| formula | space group | functional | ΔHf [eV per atom] |
|---|---|---|---|
| CuOCl | Pmmn | HSE06+D3 | -0.28 |